When Ag2PbI4 (I422) is calculated with DFT-r2SCAN, the volume per atom is 35 Å^3/atom.

When SrCa2MgSn2 (Pmm2) is calculated with DFT-r2SCAN, the E_f is -0.7 eV/atom.

We ran phonons at Γ and the response to a field (r2SCAN+D4) on HfZrN2I2 (Pmm2) (temperature: 300, carriers: holes, doping: 19) and found that its static dielectric constant εs (AMSET input) is 14.9 and its effective polar phonon frequency in energy units is 53 meV.

We ran r2SCAN, for the best-conducting or the mean polarisation on cubic Cd₃Y (Pm3̄m, cubic) and found that its energy of the first plasmon for the polarisation of highest conductivity or averaged over polarisations is 10.49 eV.

We ran r2SCAN+rVV10 on PbInSnTe3 (P3m1) and found that its volume per atom is 32 Å^3/atom.

We ran DFT-r2SCAN on tetragonal Al₂S₄Sn (I422, tetragonal) and found that its computed band-gap energy is 2.0 eV.

We ran RPBE against the same mixture on Rh4As (Cmmm) (compare: mixture) and found that its RPBE reaction energy for formation from the competing phases is 175 meV per atom.

When tetragonal Ni₂Si₂Y (I4/mmm, tetragonal) is calculated with DFT-r2SCAN, the r2SCAN square-wire resistivity ρ (w = 8 nm, T = 300 K) is 19.4 micro-ohm cm.

When Li6Zr4S11 (C2/m) is calculated with DFT-r2SCAN, the computed smallest direct band-gap energy Eg,dir is 1.41 eV.

We ran r2SCAN+rVV10 on monoclinic P₂SbSe₆Tl (Pc, monoclinic) and found that its crystallographic density Dx is 5.28 g/cm3, its formation energy ΔEcp relative to the most competing phases is 15 meV per atom and its cohesive energy is 3.09 eV/atom.

When hexagonal BGe₃Zr₅ (P6₃/mcm, hexagonal) is calculated with a learned potential, quasi-harmonic to first order, on a structure that the potential relaxed and DFT didn't, the average linear thermal expansion coefficient at room temperature (machine-learning potential) is 7.7 ppm/K, the mean linear thermal expansion coefficient from 300 to 1000 K predicted by a machine-learning potential is 8.2 ppm/K, the average Grüneisen parameter at room temperature from a machine-learning potential is 1.53, the thermal pressure coefficient αK_T at room temperature (MLIP) is 3.23 MPa/K, the axial thermal expansivity along a at room temperature using a machine-learned force field is 6.3 ppm/K and the linear thermal expansivity parallel to b at room temperature (machine-learned force field) is 6.3 ppm/K.

When tetragonal As₄CuInSi₂ (I4̄, tetragonal) is calculated with DFT-HSE06, the E_f is -0.2 eV/atom.

When YCuS2 (Pnma) is calculated with r2SCAN+rVV10, the computed smallest direct band-gap energy Eg,dir is 1.96 eV.

We ran r2SCAN+rVV10 on rhombohedral MnPSe₃ (R3̄, rhombohedral) and found that its E_f is -0.5 eV/atom.

We ran DFT-r2SCAN on hexagonal GaO₃Rh (P6₃/mmc, hexagonal) and found that its crystallographic density Dx is 7.05 g/cm3, its formation energy ΔEcp relative to the most competing phases is -12 meV per atom and its cohesive energy is 4.86 eV/atom.

We ran r2SCAN+rVV10 on orthorhombic Ca₃Li₄Si₄ (Immm, orthorhombic) and found that its E_f is -0.3 eV/atom.